| Formula | Symmetry | Case | Functional | Volume [Å³ per atom] |
|---|---|---|---|---|
| ordered Mg₀.₅Zn₀.₅O | P4/nmm, no. 129 | at a pressure of 1.5 GPa | optB88-vdW | 10 |
| PdTi₂Zr | P4/mmm, no. 123 | - | PET-OMAD-S (machine-learned potential) | 17 |
| ordered Cd₀.₅Zn₀.₅Se₀.₅Te₀.₅ | P3m1, no. 156 | (0001) in-plane biaxial strain of -1.5% | PBEsol | 27 |
| Ag₂AsS₃ | Imm2, no. 44 | - | PET-OMat-S (machine-learned potential) | 23 |